hybrid DFT (HSE06) gives Ag3IO6 in C2/m a calculated least direct gap of 0.96 eV, a calculated band gap with spin-orbit coupling of 0.88 eV and a calculated least direct gap with spin-orbit coupling of 0.94 eV. hybrid DFT (HSE06) predicts that orthorhombic RbGdMgTe3 in Cmcm has a calculated least direct gap of 2.47 eV and a calculated band gap with spin-orbit coupling of 2.03 eV.